r2SCAN on r2SCAN+rVV10 geometries run on dried non-crystalline SiO2 with strained, surface-exposed Si and free OH at an areal density of 1.4 nm⁻², reacted hexafluorobutadiene (inserted into a surface Si-O bond), adsorbate coverage of 0.69 per nm² (remark: one small patch, and a learned potential made the glass; the surface is metastable, as it has a lower form; other products may be lower) finished: shift of the vacuum level by the adsorbate (relative to the adsorbate-free surface) = 0.06 eV
r2SCAN on r2SCAN+rVV10 geometries run on bare α-Al2O3(0001), intact adsorbed AsH3, coverage 0.73 per nm² finished: shift of the vacuum level by the adsorbate (relative to the adsorbate-free surface) = -0.67 eV